First-principles data

formula & symmetry & functional & result \\
\hline
RhSbS & P213 & DFT (r2SCAN) & mean Bader basin volume (Rh) 16.9 Å³; mean Bader basin volume (Sb) 20.1 Å³; mean Bader basin volume (S) 18.9 Å³ \\
ZrCrAl4 & Pmma & DFT (r2SCAN) & mean Bader basin volume (Zr) 17.2 Å³; mean Bader basin volume (Cr) 25.0 Å³; mean Bader basin volume (Al) 14.7 Å³ \\
tetragonal Rh2CaSb2 & P4/nmm & DFT (r2SCAN) & mean Bader basin volume (Ca) 14.5 Å³; mean Bader basin volume (Rh) 22.3 Å³; mean Bader basin volume (Sb) 23.7 Å³ \\
tetragonal BiSnIn6 & P4/mmm & DFT (r2SCAN) & mean Bader basin volume (In) 26.2 Å³; mean Bader basin volume (Sn) 29.1 Å³; mean Bader basin volume (Bi) 32.5 Å³ \\
cubic Rh7Sc4Sb6 & Im-3m & DFT (r2SCAN) & mean Bader basin volume (Sc) 11.3 Å³; mean Bader basin volume (Rh) 19.3 Å³; mean Bader basin volume (Sb) 22.0 Å³ \\
BiNiTe & Pmn21 & DFT (r2SCAN) & mean Bader basin volume (Bi) 27.2 Å³; mean Bader basin volume (Ni) 14.0 Å³; mean Bader basin volume (Te) 28.9 Å³ \\
triclinic C12H17Cl2N2O3Re & P1 & r²SCAN+rVV10 & mean Bader basin volume (N) 10.5 Å³; mean Bader basin volume (H) 6.3 Å³; mean Bader basin volume (Re) 12.0 Å³; mean Bader basin volume (C) 8.9 Å³; mean Bader basin volume (O) 16.8 Å³; mean Bader basin volume (Cl) 30.7 Å³ \\
monoclinic PdCoAs4 & P2/m & DFT (r2SCAN) & mean Bader basin volume (Co) 11.3 Å³; mean Bader basin volume (Pd) 16.6 Å³; mean Bader basin volume (As) 18.6 Å³ \\
monoclinic AlGa2Zr2 & C2/m & DFT (r2SCAN) & mean Bader basin volume (Zr) 16.5 Å³; mean Bader basin volume (Ga) 22.8 Å³; mean Bader basin volume (Al) 12.8 Å³ \\
orthorhombic AlPt5Cr2 & Pbam & DFT (r2SCAN) & mean Bader basin volume (Cr) 9.6 Å³; mean Bader basin volume (Pt) 18.6 Å³; mean Bader basin volume (Al) 5.0 Å³ \\
monoclinic CuPt5Ti6 & C2/m & DFT (r2SCAN) & mean Bader basin volume (Ti) 10.0 Å³; mean Bader basin volume (Pt) 21.4 Å³; mean Bader basin volume (Cu) 14.9 Å³ \\
monoclinic CdMg2O3 & Cc & DFT (r2SCAN) & mean Bader basin volume (Mg) 5.1 Å³; mean Bader basin volume (Cd) 17.2 Å³; mean Bader basin volume (O) 17.1 Å³ \\